formula & symmetry & system & theory & remark & result \\
\hline
La4As2O3S6 & Iba2 & (100) surface, ending in AsS over S, S and La & DFT-r2SCAN & - & surface energy 0.6 J/m2 \\
Y6SeO12 & R-3 & La on Y's site, in equilibrium with the phases into which the crystal would decompose & r²SCAN with HSE06 band edges & further charges may be stable & formation energy with Fermi level in mid gap 0.84 eV \\
fergusonite LuTaO4 & C2/c, #15 & Ti_Ta, in the growth that favours it most & r²SCAN with HSE06 band edges & - & formation energy with Fermi level in mid gap -0.28 eV \\
H-type La2Si2O7 & P-1, #2 & V_La, site 2i at 0.24 0.72 0.35 & r²SCAN with HSE06 band edges & further charges may be stable & unpaired electrons (charge +1) 0.00; unpaired electrons (charge -2) 1; unpaired electrons (charge -3) 0.00 \\
alpha-GaGeTe & - & (0001) face, Te termination above Ga & r²SCAN+rVV10 & - & outer atoms move out from slab middle (Te) 0.00 Å \\
Ba2CaBi2 & Cmc21 & interstitial Ba, in the growth that favours it most & r²SCAN+rVV10 with HSE06 band edges & further charges may be stable & formation energy with Fermi level at valence band top (charge +2) -1.02 eV; formation energy with Fermi level at valence band top (charge +1) 0.14 eV \\
Ba2Sr3As4 & P21/c & Se on As's site, site 4e at 0.4 0.53 0.68, in the growth that favours it most & r²SCAN+rVV10 with HSE06 band edges & further charges may be stable & formation energy with Fermi level at valence band top (charge +1) -0.45 eV \\
CrTe3 & P21/c & (100) surface, ending in Te over 2 Te & r²SCAN+rVV10 & - & cleavage energy 21.2 meV/Å²; tensile surface stress averaged over directions 0.1 N/m \\
Cu0.5Zn0.5WO4 & P2/c, #13 & random substitutional alloy & DFT-r2SCAN & The cell didn't keep the structure that is given, since it was strained by 4%, so its values are those of a distorted form & volume 11 Å³/atom \\
BaMg3(CO3)4 & R32 & Ni on Mg's site & r²SCAN with HSE06 band edges & further charges may be stable & transition level above valence band (0/-1) 4.95 eV; transition level below conduction band (0/-1) 1.86 eV; transition level above valence band (-1/-2) 5.69 eV; transition level below conduction band (-1/-2) 1.12 eV; transition level above valence band (-2/-4) 6.17 eV; transition level below conduction band (-2/-4) 0.65 eV \\
Cu2Ga2SeS3 & C2, #5 & N_S, site 2b at 0 0.24 0.5 & DFT-HSE06 & further charges may be stable & transition level above valence band (0/-1) 0.34 eV; transition level below conduction band (0/-1) 1.59 eV \\
Fr2ZrW3O12 & C2, #5 & V_W, site 2b at 0 0.48 0.5 & DFT-HSE06 & further charges may be stable & transition level above valence band (-1/-4) 2.52 eV; transition level below conduction band (-1/-4) 1.87 eV; transition level above valence band (-4/-6) 2.74 eV; transition level below conduction band (-4/-6) 1.64 eV \\